Calculated properties

compound & symmetry & system & method & remark & result \\
\hline
N₂O* dissociation to N₂* + O* on CO/Ir(111) with 7.8 CO species/nm² & - & 1.03 nm² of surface per periodic cell & harmonic transition-state theory on r2SCAN+rVV10//rev-vdW-DF2 & the same calculation in rev-vdW-DF2 missed its lab check on clean surfaces' barriers; the layer rearranges into a higher form than its reference, and a lower one may exist & log10 of the forward rate constant in s⁻¹ (200 °C) 12.6; log10 of the forward rate constant in s⁻¹ (300 °C) 12.7; log10 of the forward rate constant in s⁻¹ (400 °C) 12.7 \\
α-Al₂O₃ & R3̄c, #167 & complex formed by Zr replacing Al and H at an interstitial site (Zr_Al–Hᵢ), charge -2, spin 1, about C3 symmetry, nucleus: Al with 6 O at 1.84 to 1.98 Å, 4.77 Å from the atom with the most spin, mean of 3 alike & PBEsol on HSE06 geometries & not a gapped ground state in this method; the isotropic part lacks core polarization & isotropic ²⁷Al hyperfine coupling a 10.1 MHz; axial ²⁷Al hyperfine coupling b (A∥ = a + 2b) 0.28 MHz \\